DFT results

1. monoclinic Ca₃Pd₂As₄ (space group C2/m): hybrid DFT (HSE06) N(E) within ~0.2 eV of EF 0.268 states/eV per atom
2. L12 TiPd₃ (311), 7.0 Å thick layer: MVS N(E) within ~0.2 eV of EF 0.592 states/eV per atom
3. trigonal Sr₂NiCu₃Si₂ (112̄0) (space group P3m1), 10.2 Å thick layer: hybrid DFT (HSE06) N(E) within ~0.2 eV of EF 0.318 states/eV per atom
4. orthorhombic CaAuZn₂ (010) (space group Cmcm), 9.9 Å thick layer: DFT (r2SCAN) (remark: doubtful) N(E) within ~0.2 eV of EF 0.539 states/eV per atom
5. rhombohedral Be₆NiZn (112̄0) (space group R3̄m), 3.7 Å thick layer: r2SCAN+rVV10 N(E) within ~0.2 eV of EF 0.330 states/eV per atom
6. Ca2Pd4InSn (space group P-3m1), (10-10) surface, 11.8 Å film: rMS-RPBEl N(E) within ~0.2 eV of EF 0.513 states/eV per atom
7. V4Ru4Ni5 (space group I4/m), (100) surface, 9.2 Å film: hybrid DFT (HSE06) N(E) within ~0.2 eV of EF 0.448 states/eV per atom
8. tetragonal Ba₂CaReO₆ (100) (space group I4/m), 5.9 Å thick layer: r2SCAN+SOC N(E) within ~0.2 eV of EF 0.487 states/eV per atom
9. orthorhombic Ag₂AsS₃ (010) (space group Imm2), 17.1 Å thick layer: hybrid DFT (HSE06) N(E) within ~0.2 eV of EF 0.107 states/eV per atom
10. cubic WMn₂Si (110) (space group Fm3̄m), 4.1 Å thick layer: DFT (PBEsol) N(E) within ~0.2 eV of EF 1.087 states/eV per atom, spin polarization ratio near the Fermi energy -24.04 %, maximum spin magnetic moment on a single atom 1.202 μB
11. trigonal La₆RhCo₂ (112̄0) (space group P3̄1m), 3.5 Å thick layer: hybrid DFT (HSE06) N(E) within ~0.2 eV of EF 0.855 states/eV per atom
12. tetragonal Ti₂NbRu₃ (space group P4/mmm): BEEF-vdW N(E) within ~0.2 eV of EF 0.614 states/eV per atom